DFT results

Formula	Symmetry	Theory	Result
Rb2TlUCl8	P2/m	HSE	calculated minimum direct energy gap 1.41 eV
YZrFe4	F-43m, cubic	r²SCAN	λ_dip (reflectance) 420 nm; R at the reflectance dip 48 %
CrMnB2	Amm2, orthorhombic	r²SCAN	Mn NQCC (absolute value) 10.1 MHz; highest pure quadrupole resonance frequency of manganese 2.68 MHz
Y2Pd3PtAl4	P-4m2, tetragonal	r²SCAN	imaginary dielectric function ε2 (interband only) at 3 eV 4.7; imaginary dielectric function ε2 (interband only) at 5 eV 7.0
Cu5FeO8	F-43m, cubic	r2SCAN+U	Pugh ratio (K/G) 3.00; speed of longitudinal sound waves 6.81 km/s; shear wave velocity 3.27 km/s; Debye velocity 3.68 km/s; Debye characteristic temperature 508 K; minimal lattice thermal conductivity (k_min) 1.6 W/m-K
CoZnIn	Pmmm, orthorhombic	r²SCAN	Co 3d partial density of states at the Fermi level per eV per Co atom 0.51; Zn 3d partial density of states at the Fermi level per eV per Zn atom 0.014; In 5s partial density of states at the Fermi level per eV per In atom 0.011; In 5p partial density of states at the Fermi level per eV per In atom 0.13
RhAu2In2Bi2	C2/m	r²SCAN	Vzz at the Bi nucleus -40.3 ×10²¹ V/m²; Bi quadrupolar asymmetry parameter ηQ 0.32; Bi NQCC (absolute value) 411 MHz; highest pure quadrupole resonance frequency of bismuth 68.0 MHz
Sr2Fe(CO3)F5	P21/c	r2SCAN+U	first-order pressure coefficient of the electronic gap 22.3 meV/GPa; calculated volume deformation potential of the band gap aV -1.29 eV; calculated volume deformation potential of the minimum direct band gap -1.30 eV; logarithmic volume derivative of the magnetic moment 0.01; bulk modulus under hydrostatic loading 58.1 GPa
PtAlO2	P63/mmc	r²SCAN	O NQCC (absolute value) 4.26 MHz; highest pure quadrupole resonance frequency of oxygen 1.28 MHz
PbSmCuSe3	Cmcm, orthorhombic	r2SCAN+rVV10	electron effective mass along a 0.41 m₀; me* along b 0.45 m₀; electron effective mass me* along the c direction 1.7 m₀
Mg5Hg3	P63/mcm	r²SCAN	reflectance at 450 nm 80 %; reflectance at 550 nm 79 %; reflectance at 633 nm 79 %; reflectance at 650 nm 79 %
MnFeN2	R3m, rhombohedral	r²SCAN	reflectance at 450 nm 44 %; reflectance at 550 nm 44 %; reflectance at 633 nm 48 %; reflectance at 650 nm 47 %